Calculated properties

Sc5S6 (No. 12), Mo_Sc (site 3 of 3), 1 in 15; PBEsol; density of states within about 0.4 eV of the Fermi energy: 0.373 states/eV per atom
In2AlBSb4 (No. 8), (0 1 0) face, 10.7 Å film; HSE06; VBM depth below vacuum: 4.9 eV
BaZn2Sb2 (No. 129), (1 0 0) face, 10.1 Å film; r2SCAN; surface energy: 0.4 J/m2
LaRhSiN (No. 129), (1 0 0) face, 7.9 Å film; HSE06; density of states within about 0.2 eV of the Fermi energy: 0.245 states/eV per atom
Rb4CuSi2O7 (No. 2), N_O (site 3 of 4), 1 in 14; LDA (remark: doubtful: it includes the strain energy of another functional's geometry); substitution energy: 5.4 eV
BaMg7Al5 (Cm), neutral Al interstitial, 26-atom cell, from the pure elements; MS0 (remark: doubtful: it includes the strain energy of another functional's geometry); defect formation energy: 1.1 eV
Sc4MgZnGa2 (No. 123); LDA; density of states within about 0.4 eV of the Fermi energy: 0.692 states/eV per atom
Nb2CoNi3 (P63/mmc), Ru substituting for Co, 1 in 6; PET-OMat-S (machine-learned potential); substitution energy: -0.1 eV